First-principles data

HISS run on Pb2TiNbO6 in Fm-3m finished: electronic DOS in a window of about ±0.4 eV centered on the Fermi energy = 0.229 states/eV per atom
WC run on Ga4Mn5V in P4/mmm, no. 123 (remark: doubtful: it includes the strain energy of another functional's geometry) finished: enthalpy of formation = -0.12 eV per atom
HISS run on LaY3O6 in R3, neutral La vacancy, 70-atom cell finished: computed largest gap near E_F = 3.455 eV, computed occupied-unoccupied gap = 2.891 eV, net magnetic moment of the simulation cell (spin only) = 3 μB, highest spin moment of any atom = 0.804 μB
r2SCAN run on D019 PtCo3 finished: electronic DOS in a window of about ±0.4 eV centered on the Fermi energy = 0.643 states/eV per atom, spin polarisation in the vicinity of the Fermi level = -59.00 %, highest spin moment of any atom = 1.956 μB
BEEF-vdW run on Pd2PtFe3 in Pmmm, no. 47, (110) facet, 6.5-Å-thick slab finished: work function Φ = 5.03 eV
HSE03 run on RhNb in P2_1/m, no. 11 finished: computed band gap = 0.00 eV [observed: RhNb (phase not stated): band gap 0 eV (a metal, no gap)]
HSE06 run on L1₂-ordered AgPd3, (111) facet, 11.3-Å-thick slab (remark: doubtful) finished: electronic DOS in a window of about ±0.2 eV centered on the Fermi energy = 0.721 states/eV per atom
vdW-DF-C09 run on Pt2SnS2Se4 in C2/m, no. 12, N_Se (next to 3 Pt), 1-in-12 replacement finished: computed largest gap near E_F = 0.377 eV, computed occupied-unoccupied gap = 0.000 eV
Stillinger-Weber (force field) run on Zn3CdHgSeTe4 in Pm finished: mean atomic volume = 29.2 Å³ per atom
vdW-DF3-opt2 run on Co7Ti4Ge6 in Im-3m, no. 229, Re_Ti, 1-in-8 replacement finished: electronic DOS in a window of about ±0.4 eV centered on the Fermi energy = 0.830 states/eV per atom
r2SCAN run on Sc2Fe2CSn2 in C2/m, no. 12, (010) facet, 6.7-Å-thick slab finished: average nearest-neighbor distance = 2.174 Å, distance between the top and bottom atomic planes of the slab = 5.426 Å, minimum atomic pair distance r_min = 1.818 Å
r2SCAN run on Ba3TiAl2O9 in P-3m1 finished: volumetric mass density = 5.944 g/cm3, average nearest-neighbor distance = 2.127 Å, lattice constant a = 5.572 Å, c-axis length = 6.834 Å, mean Ba–neighbor distance (12 nearest neighbors) = 2.787 Å